Simulation summary

Formula, Symmetry, System, Theory, Remark, Result
the reaction MoF6* → MoF5* + F* on Mo(110) precovered with 7.1 F per nm², -, 1.12 nm² cell, harmonic transition-state theory on optB88-vdW//rev-vdW-DF2, "the same calculation in rev-vdW-DF2 missed its lab check on clean surfaces' barriers; the layer rearranges into a higher form than its reference, and a lower one may exist; no saddle, as the path falls straight to the products; further bonds break past the saddle", "base-10 logarithm of the reaction probability per incident gas molecule at 300 °C, if not blocked by the layer 0.0"
gas-phase reaction TaCl4 → TaCl3 + Cl, -, -, a collision-limit estimate on PBE0-D3(BJ) with Lindemann falloff, not checked against measurements; a ground state's spin is unsure, log10 of the upper limit to the rate constant in s⁻¹ at 300 °C in 100 Pa of N2 -23.0
quartz (SiO2), "P3_221, trigonal", "C_O–Sn_Si center, charge +1, spin 1/2, about C1 symmetry, nucleus: Si with 4 O at 1.59 to 1.70 Å, 2.93 Å from the atom with the most spin", DFT-HSE06, this charge is never the stable one; the isotropic part lacks core polarization, isotropic hyperfine interaction with the ²⁹Si nucleus -23.2 MHz; ²⁹Si anisotropic hyperfine parameter b (with A∥ = a + 2b) -2.00 MHz
amorphous In-Ga oxide (In:Ga = 1:2), -, "O atom (bonded to 2 In and 2 Ga; 2.55 Å from the defect) at an O vacancy holding one H (charge -1; as H on metal; the missing O was bonded to 2 In and 1 Ga; nearest metals Ga at 1.5 Å, In at 2.0 Å, In at 2.4 Å, Ga at 3.0 Å and Ga at 3.4 Å)", DFT-r2SCAN, "such values missed their lab check; a learned potential made the glass; metals trap two of the electrons, and in HSE06 such forms are almost never as stable as charge +1", ¹⁷O quadrupolar coupling constant C_Q -2.38 MHz; quadrupolar asymmetry parameter ηQ 0.52
clean TiN(100), -, "C atom (bonded to 2 H and 2 C; one of 2 alike) of intact adsorbed (benzene)(1,3-cyclohexadiene)ruthenium, surface concentration Γ = 0.86 nm⁻²", PBEsol ΔSCF on r2SCAN+rVV10 geometries, "not checked against measurements; partly dissociated, with a bond stretched by over 18%; the hole is probably overscreened in this small cell; a charge-transfer final state, so the main line may lie higher", "core-level C 1s binding-energy shift (relative to C bonded to 2 H and 2 C in gaseous Ru(C6H6)(chd), after adding the adsorbate-free surface's work function) -1.27 eV"
AlH2(hfac)(ads) on Ru(0001), -, hfac: hexafluoroacetylacetonate, rev-vdW-DF2, "some starts fell apart, so it may be short-lived", "change in zero-point energy upon adsorption -0.07 eV; net Bader charge of the adsorbate -0.71 e; adsorbate-induced work function change, one adsorbate per 1.59 nm² 0.20 eV; highest harmonic wavenumber of the adsorbate 3059 cm⁻¹"
Pt, "Fm-3m, cubic", "glide on (111) with slip vector 1/6[11-2], 3% out-of-plane compression, with work against the resulting constant stress counted in the energy", DFT-r2SCAN, -, Burgers vector magnitude of the slip 1.609 Å
clean Ir(111) surface, -, "surface Ir atom (bonded to 9 Ir, and to N and Ta of the adsorbate; 0.2 Å above the adsorbate-free surface's top heavy atom) beside intact adsorbed Ta(NMe2)5, surface concentration Γ = 0.98 nm⁻²", RPBE ΔSCF on r2SCAN+rVV10 geometries, "its lab check passed, but had no case like this; partly dissociated, with a bond stretched by over 18%", "Ir 4f7/2 binding energy (referenced to the Fermi level, calibrated to one measured line) 60.66 eV; ΔBE(Ir 4f7/2) vs. the substrate peak -0.14 eV"
β-Si3N4, -, "Va_N–Va_Si center, lowest-energy configuration for each charge state", DFT-HSE06, not checked against measurements, "Ω_rel for q = -1 with EF at the valence-band maximum -7.7 Å³; relaxation volume ΔV_rel of the -1 charge state, Fermi energy at the conduction band edge -10.0 Å³; sensitivity of the defect formation energy to biaxial tensile strain in the (001) plane, charge state -1, electron chemical potential at the VBM 274 meV/%; rate of change of the formation energy with uniaxial-stress tensile strain along [100], q = -1, Fermi energy at the valence band edge, lowest value over orientations 1 meV/%; formation energy change per unit tensile strain under [100] uniaxial stress, highest value over orientations, q = -1, EF at the valence band maximum 181 meV/%"
H3PO4-induced splitting of the Si–N bond in a water-solvated silicon nitride cluster (Si(NHSiH3)2(NH2)-NHSiH3), -, "plus 3 explicit H2O, etchant conc. 1 M, proceeding associatively", r2SCAN-D4/SMD//B3LYP-D4, this method missed its lab check; the change with temperature is unreliable; ωB97M-V's Si-N barriers are far below those from measured etch rates, lg(k/s⁻¹) per bond from Eyring theory at 80 °C and c(etchant) = 1 mol/L 7.4; lg(k/s⁻¹) per bond from Eyring theory at 160 °C and c(etchant) = 1 mol/L 7.2
cubic Y2O3, -, F_O, DD-RSH-CAM, a lower state may be missing; the carriers may be the host's own; a charge may not be stable; the host's gap may be too wide; this method missed its lab check, acceptor level (-/0) above Ev 6.71 eV; acceptor level (-/0) below Ec 0.37 eV
alpha-CaF2, -, "Va_Ca–H_i center, lowest-energy configuration for each charge state", HSEsol, the supercell may bias an open shell's anisotropy; not checked against measurements, "lowest principal value of the force dipole tensor at defect charge q = 0 (positive when it dilates the crystal) -2.8 eV; second-largest principal component of the elastic dipole tensor for charge state 0 (positive if the defect expands the lattice) 5.2 eV; elastic dipole tensor, max. principal value (q = 0, > 0 for expansion) 5.4 eV"
HfZrO4, Pc, "interstitial O next to interstitial O, polar orthorhombic phase, Hf and Zr in alternate (001) planes, charge +2, on the O site with 2 Hf at 2.04 to 2.13 Å and 1 Zr at 2.17 Å and the O site with 2 Zr at 2.04 to 2.16 Å and 1 Hf at 2.13 Å, atom: O with 1 O at 1.47 Å, 1 Hf at 2.04 Å and 1 Zr at 2.19 Å, part of the defect", HSE06 ΔSCF on r2SCAN geometries, such values missed their lab check, O 1s XPS chemical shift vs. the mean of all oxygen sites in the defect-free crystal 2.84 eV
C54 TiSi2, Fddd, Mn on Ti's site, RPBE, not checked against measurements, lowest eigenvalue of the elastic dipole tensor (positive for lattice expansion) -7.9 eV; second-largest principal component of the elastic dipole tensor (positive if the defect expands the lattice) -7.8 eV; maximum eigenvalue of the elastic dipole tensor Pij (positive = expansive) -6.3 eV
β-ZrF4(100) + 1 ZrF4 unit, -, "ligand transfer F* + Al(CH3)3 → CH3* + AlF(CH3)2, which hands CH3 to the added Zr atom (originally bonded to 6 F), cell area 1.54 nm²", rev-vdW-DF2//r2SCAN+rVV10, r2SCAN+rVV10 missed its lab check on barriers; a lower path may exist, activation energy from the adsorbed state 0.56 eV; apparent activation barrier relative to the separated reactants -0.49 eV; backward barrier from the adsorbed product state 0.86 eV
"Cu self-adatom at a close-packed step on Cu(100), Ta impurities filling alternate edge positions", -, -, transition-state theory on PBEsol, the same calculation in r2SCAN+rVV10 missed its lab check on barriers; the added element's arrangement is assumed, hopping rate per path for step descent at 25 °C 15 s⁻¹; hopping rate per path for step descent at 100 °C 2900 s⁻¹; hopping rate per path for step descent at 250 °C 1.2e+06 s⁻¹; hopping rate per path for step descent at 400 °C 3.4e+07 s⁻¹
gamma-InSe, "R3m, rhombohedral", P_i, DFT-HSE06, "a lower state may be missing; unreliable, as a larger cell changes the relaxation energy greatly; this method missed its lab check on levels", "relaxation energy E_rel (hole capture, initial charge -1) 0.31 eV; avg. phonon energy (h⁺ capture at q = -1) 16 meV"
HCl(ads) on RuAl(100) with Al termination, -, -, rev-vdW-DF2, -, "change in zero-point energy upon adsorption 0.01 eV; net Bader charge of the adsorbate -0.19 e; adsorbate-induced work function change, one adsorbate per 1.07 nm² 0.43 eV; highest harmonic wavenumber of the adsorbate 2054 cm⁻¹"
amorphous In-Ga-Zn oxide (In:Ga:Zn = 2:1:3), -, "In atom (neighbours O at 2.02, 2.14, 2.15, 2.20 and 2.20 Å; nearest metal Zn at 2.85 Å; 2.49 Å from the defect) at an O vacancy (charge +1; the missing O was bonded to 1 In, 1 Ga and 2 Zn; nearest metals Ga at 1.8 Å, Zn at 2.2 Å, Zn at 2.3 Å, In at 2.5 Å and Zn at 3.5 Å)", HSE06 on r2SCAN geometries, not checked against measurements; a learned potential made the glass; this method's Ga and In couplings were 30 to 70% too small in two measured radicals; the isotropic part lacks core polarization; this form is never the stable one in HSE06, ¹¹⁵In isotropic hyperfine coupling constant 71.0 MHz; principal value of A(¹¹⁵In) with the smallest magnitude 65.6 MHz; principal hyperfine parameter Aii of ¹¹⁵In (second largest in magnitude) 66.1 MHz; largest-magnitude principal value of the ¹¹⁵In hyperfine tensor 81.4 MHz
"Hf0.5Zr0.5O2:Te (Pca2₁, Te on 6.25% of cation sites)", -, "zero stress, one Hf15Zr15Te2O64 special quasirandom structure (SQS)", r2SCAN+rVV10, not checked against measurements, orientationally averaged ε∞ 5.03
amorphous In-Ga-Zn-O (In:Ga:Zn = 2:1:1), -, "In atom (bonded to 6 O at 2.09 to 2.45 Å), non-defective cell, melt-quench realization 5", r2SCAN with semicore states, "such values missed their lab check, which had only other elements; a learned potential made the glass", C_Q (e²qQ/h) of ¹¹⁵In -212 MHz
SiC, "P6_3mc, hexagonal", "carbon interstitial at the 30-degree Si-core basal-plane Shockley partial, 4H polytype, Burgers vector 1/3⟨1-100⟩, line along ⟨11-20⟩, glide plane (0001), core structure: glide set, with its core atoms paired along the line, one defect per 12.3 Å of line", HSE06 on r2SCAN geometries, not checked against measurements, Fermi level above the bulk VBM at which the defect in the bulk changes between charge states +1 and 0 1.52 eV; Fermi level above the bulk VBM at which the defect in the bulk changes between charge states 0 and -1 2.58 eV; Fermi level above the bulk VBM at which the defect in the bulk changes between charge states -1 and -2 2.69 eV
S at the Σ7 (321)[-111] symmetric tilt grain boundary in fcc Rh, -, 1.23 solute atoms per nm², RPBE, the same calculation in r2SCAN missed its lab check, "impurity segregation energy at its preferred segregation site, relative to its preferred site in bulk rhodium (negative if bound) -1.42 eV"
isolated system of one neutral beryllium atom and one neutral aluminum atom, -, "unrestricted formalism, lowest electronic state obtained", scalar-relativistic r2SCAN, "spin-contaminated, so the true ground state's may differ", number of unpaired electrons (nα − nβ) at r = 2 Å 1; number of unpaired electrons (nα − nβ) at r = 2.2 Å 1